HSE06 hybrid DFT gives diffusion of interstitial Pd in theta-Al<sub>2</sub>O<sub>3</sub> (path: the lowest for long-range travel along one line, charge 0) (remark: not checked against measurements) a lowest principal value of the migration dipole tensor, P<sub>saddle</sub> − ⟨P<sub>ground</sub>⟩ with the ground state averaged over its orientations (positive when it dilates the lattice) of -2.9 eV, an intermediate principal component of the activation elastic dipole, saddle point minus orientation-averaged ground state (positive if it expands the crystal) of -1.7 eV and a highest principal value of the activation elastic dipole tensor (saddle point minus orientation-averaged ground state, positive for expansion) of -0.5 eV.